Q: What does r2SCAN+rVV10 give for (Be, O)-codoped rock-salt Al₀.₆₇Sc₀.₃₃N with 8.33% of the cations replaced by Be and 8.33% of the anions by O (stress-free, one quasi-random Al28Sc16Be4N44O4 cell) (remark: this method missed its lab check)?
A: The energy referenced to the wurtzite polymorph is 108.9 meV per formula unit.

Task: estimate the r2SCAN+rVV10 result for HfO₂:(In,Nb) in the polar Pca2₁ phase, on 12.5% and 12.5% of cation sites respectively (stress-free, one quasi-random Hf24In4Nb4O64 cell, single domain, axis 1 the long one and 3 along the polarization as counted from fluorite) (remark: not checked against measurements).
Answer: d33 -2.2 pm/V, d31 -5.7 pm/V, d32 -1.5 pm/V, d15 -4.1 pm/V, d24 7.3 pm/V and d33,f of a substrate-clamped film along the c axis -4.15 pm/V

Task: estimate the ωB97M-V/C-PCM//B3LYP-D4 result for rupture of the silicon–oxygen bond of the low-k organosilicate model compound Si(CH₃)₃-OSiH₃ by HCl in an aqueous medium (3 further explicit waters, etchant at 1 mol/L, its parts already together, direct path with no adduct) (remark: this method missed its lab check).
Answer: Gibbs free energy barrier at 25 °C (largest rise from the reactants or any preceding minimum) 86.8 kJ mol⁻¹ and decadic logarithm of the Eyring–Polanyi rate per bond in s⁻¹ at 25 °C with the pre-formed etchant complex at 1 mol dm⁻³ -2.4

Q: What does RPBE give for a substitutional Fe dopant in face-centered cubic Pt (remark: the same calculation in PBEsol missed its lab check)?
A: The relaxation volume ΔV_rel is -2.5 Å^3, the strain derivative of the formation energy under tensile biaxial strain in the (111) plane is 27 meV/% and the formation energy change per unit tensile strain under [100] uniaxial stress is 6 meV/%.

Task: estimate the HISS result for a vacancy on the N sublattice in w-AlN (net spin 1 μB at charge 0 and 0 μB at charge -1) (remark: the spin is unsure; such values missed their lab check).
Answer: Eem for electron capture at q = 0 (vertical, if radiative) 0.32 eV, vertical excitation energy from the defect level to the CBM, initial charge state -1 2.11 eV, classical (Franck-Condon) emission energy for radiative hole capture at charge -1 4.51 eV and vertical photoionization energy for hole emission from charge state 0 6.29 eV

Task: estimate the LAK on r2SCAN geometries result for an O atom (of a hydroxyl; neighbours Zn at 1.97 Å (which has 5 O), In at 2.25 Å (6 O); H at 0.983 Å; 0.98 Å from the defect) at interstitial H (charge +1; as a hydroxyl; nearest metals Ga at 2.3 Å, Zn at 2.5 Å, In at 2.5 Å, Ga at 2.6 Å and Zn at 2.9 Å) in amorphous indium gallium zinc oxide with an atomic ratio of In:Ga:Zn = 2:1:2 (remark: such values missed their lab check; a learned potential made the glass).
Answer: ¹⁷O C_Q -5.05 MHz and asymmetry parameter η of the electric field gradient tensor 0.44

Task: estimate the DFT-HSE06 result for Se substituting for N in beta-Si₃N₄ (on the 2c site with 3 Si neighbours at a mean 1.73 Å) (remark: the host's gap may be too narrow; this method missed its lab check).
Answer: (+/2+) charge transition level above the VBM 0.34 eV, (+/2+) charge transition level below the CBM 5.43 eV, (−/+) charge transition level above the VBM 3.73 eV and (−/+) charge transition level below the CBM 2.04 eV

Q: What does CCSD(T)//ωB97X-D3(BJ) give for gaseous RuBr (name: ruthenium monobromide) (remark: not checked against measurements; includes a large, rough spin-orbit shift)?
A: The vertical ionization energy is 8.13 eV, the adiabatic ionization energy is 8.05 eV and the adiabatic electron affinity (AEA) is 1.58 eV.

Q: What does ωB97M-V//ωB97X-D3(BJ) give for the gas-phase dissociative ionization e⁻ + SnF(OH)3 → Sn(OH)3 + F⁺ + 2 e⁻ (remark: not checked against measurements)?
A: The minimum energy thermochemically required for the reaction at 0 K is 22.23 eV.

Task: estimate the transition-state theory on rev-vdW-DF2//r2SCAN+rVV10 result for the reaction O-TaCl4* + Si2H6 → O-TaHCl3* + SiH2(SiH3)Cl (ligand swap with a co-reactant; following O-H* + TaCl5 → O-TaCl4* + HCl; the grafted Ta is bonded to one O and one OH of the surface) on α-cristobalite SiO₂(101) surface with a single-silanol density of 4.9 nm⁻² (1.63 nm² cell) (remark: not checked against measurements).
Answer: lg(r/s⁻¹) per free surface site, gas → TS, 1 Torr, 100 °C -7.2, lg(r/s⁻¹) per free surface site, gas → TS, 1 Torr, 200 °C -5.3, lg(r/s⁻¹) per free surface site, gas → TS, 1 Torr, 300 °C -4.0, lg(r/s⁻¹) per free surface site, gas → TS, 1 Torr, 400 °C -3.1, log10 of the rate constant in s⁻¹ from the adsorbed state at 100 °C -2.2 and log10 of the rate constant in s⁻¹ from the adsorbed state at 200 °C 0.7

Q: What does ωB97M-V//ωB97X-D3(BJ) give for the gas-phase dissociative ionization e⁻ + CuCp(PH3) → CuCp + PH3⁺ + 2 e⁻ (remark: not checked against measurements)?
A: The minimum energy thermochemically required for the reaction at 0 K is 11.50 eV.

Q: What does PBE0-D3(BJ) on r2SCAN+rVV10 geometries give for one Ar atom in a-ZrO₂ (at one cell's bottleneck, centred 2.23 Å from the nearest atom of the undisturbed glass, closest contact Ar to O 2.59 Å) (remark: not checked against measurements; a learned potential made the glass; bonds of the glass change; what the saddle joins is unconfirmed; the barrier is only a lower bound for its path)?
A: The permeation activation energy EP (maximum along the most favorable pathway through the glass, measured from the free gas) is 5.12 eV and the ETS − E_min for diffusion (TS: highest point of the easiest path through the glass, min: lowest-energy site) is 3.91 eV.

Task: estimate the DFT-r2SCAN result for the N interstitial in m-HfO₂ (net spin 1 μB at charge -2 and 0 μB at charge -3) (remark: one charge is never the lowest (negative U); the same atoms are lower as another defect; the host also self-traps holes; such energies were too low in their lab check).
Answer: classical (Franck-Condon) emission energy for radiative hole capture at charge -3 0.77 eV and vertical photoionization energy for hole emission from charge state -2 4.07 eV

Task: estimate the DFT-HSE06 result for a Ge atom (bonded to 4 Ge at 2.45 to 2.46 Å; 7.6 Å into the Ge from the interface) in a stack of (001)Ge/HfO₂ structure (remark: one small model of the interface).
Answer: germanium partial atomic charge (IAO scheme, ground state) 0.00 e

Q: What does DD-r2SCAN + one-dimensional multiphonon theory with HSE06 coupling give for a vacancy on the Hf sublattice in zircon-type HfSiO₄ (net spin 1 μB at charge -1 and 0 μB at charge -2) (remark: one charge is never the lowest (negative U); the carrier changes its orbital on the way; from an extrapolated curve; near or past the s-wave limit, so it only shows fast capture; such values missed their lab check badly, and real capture can be far faster)?
A: The hole capture cross section by direct multiphonon emission at 300 K for the defect in charge state -2 is 4.7e-14 cm².

Q: What does r2SCAN-D4/SMD//B3LYP-D4 with 12 explicit outer waters give for aqueous complex formation ([Pb(NH₃)(H₂O)₅]^2+ + NH₃ = [Pb(NH₃)₂(H₂O)₂]^2+ + 3 H₂O) (remark: the same calculation in ωB97M-V/SMD missed its lab check; the method's mean absolute error on like measurements is 1.9 log units)?
A: The log K for binding at 25 °C is 1.5.